Crystal & Symmetry & Theory & Result \\
\hline
full-Heusler ScPd2Pb & - & r2SCAN & interband contribution to ε_2 at 3 eV 15; interband contribution to ε_2 at 5 eV 11 \\
Mg2Au2Zn & P4/mbm, #127 & r2SCAN & interband contribution to ε_2 at 3 eV 3.6; interband contribution to ε_2 at 5 eV 2.8 \\
NbW3Mo2 & Imma, #74 & r2SCAN & interband contribution to ε_2 at 3 eV 23; interband contribution to ε_2 at 5 eV 25 \\
TaCuAl & Amm2, #38 & r2SCAN & interband contribution to ε_2 at 0.5 eV 69; interband contribution to ε_2 at 0.75 eV 51; interband contribution to ε_2 at 1 eV 49; interband contribution to ε_2 at 1.25 eV 45; interband contribution to ε_2 at 1.5 eV 31; interband contribution to ε_2 at 2 eV 20 \\
La2Pt4Sn3Sb & P-4m2, #115 & r2SCAN & interband contribution to ε_2 at 0.5 eV 68; interband contribution to ε_2 at 0.75 eV 33; interband contribution to ε_2 at 1 eV 24; interband contribution to ε_2 at 1.25 eV 17; interband contribution to ε_2 at 1.5 eV 19; interband contribution to ε_2 at 2 eV 16 \\
Zr4SnC2S & P-6m2, #187 & r2SCAN & interband contribution to ε_2 at 0.5 eV 37; interband contribution to ε_2 at 0.75 eV 34; interband contribution to ε_2 at 1 eV 33; interband contribution to ε_2 at 1.25 eV 27; interband contribution to ε_2 at 1.5 eV 24; interband contribution to ε_2 at 2 eV 14 \\
CrNi3 & I4/mmm & r2SCAN & interband contribution to ε_2 at 0.5 eV 132; interband contribution to ε_2 at 0.75 eV 72; interband contribution to ε_2 at 1 eV 44; interband contribution to ε_2 at 1.25 eV 39; interband contribution to ε_2 at 1.5 eV 34; interband contribution to ε_2 at 2 eV 35 \\
Mg5Pd3 & I4/mcm, #140 & r2SCAN & interband contribution to ε_2 at 0.5 eV 130; interband contribution to ε_2 at 0.75 eV 51; interband contribution to ε_2 at 1 eV 30; interband contribution to ε_2 at 1.25 eV 13; interband contribution to ε_2 at 1.5 eV 9.1; interband contribution to ε_2 at 2 eV 6.7 \\